DFT results

We ran GGA-PBEsol on LuB12 (space group Fm-3m) and found that its density of states N(E) averaged over approximately E_F ± 0.4 eV is 0.074 states/eV per atom.
We ran HSE on Cu substituting for Pt in HfRuPtSi2 (space group I-4m2) (1 in 5) and found that its density of states N(E) averaged over approximately E_F ± 0.4 eV is 0.310 states/eV per atom.
We ran r²SCAN on the point defect Sc_Y (6-fold site) in Ga2Ni3Y (space group P6/mmm) (1/6 substitution) and found that its density of states N(E) averaged over approximately E_F ± 0.4 eV is 0.523 states/eV per atom.
When the point defect Pd_Cu in AlCu2Ti (space group Fm-3m) (1/16 substitution) is calculated with r2SCAN-L, the density of states N(E) averaged over approximately E_F ± 0.4 eV is 0.435 states/eV per atom.
We ran rVV10 on P substituting for S (site 3 of 4) in NbWS2Se2 (space group Cm) (1 in 8) (remark: doubtful: it relaxed to a cell whose proportions differ from the given one's by over 8%) and found that its density of states N(E) averaged over approximately E_F ± 0.4 eV is 0.501 states/eV per atom.
We ran HSE on the point defect Si_Al (site 3 of 4) in Al2Cu3Ni (space group P3m1) (doped with 25% silicon) (remark: doubtful: the cells may be in different spin or electronic states, so their differences needn't come from the stated change) and found that its density of states N(E) averaged over approximately E_F ± 0.4 eV is 0.271 states/eV per atom and its net spin magnetic moment per cell is 0.992 μ_B.
When Ir2TaZrSi2 (space group P2_1/m) is calculated with r2SCAN+SOC, the density of states N(E) averaged over approximately E_F ± 0.4 eV is 0.445 states/eV per atom.
When InAuTi (space group Cmcm) is calculated with HSE (remark: doubtful: the average over energy may be far from the value at the Fermi level itself, and can even change the other way), the density of states N(E) averaged over approximately E_F ± 0.4 eV is 0.528 states/eV per atom.